DFT results

Formula  Symmetry  Functional  Lattice parameter along the a axis [Å]  Lattice constant b [Å]  Lattice constant c [Å]  D_calc [g/cm^3]  Mean nearest-neighbour distance [Å]  ∠(a, c) of the conventional cell [deg]
Ga6TeSe5  Cm  r2SCAN+D3(BJ)  16.40  3.814  12.00  5.098  2.458  125.3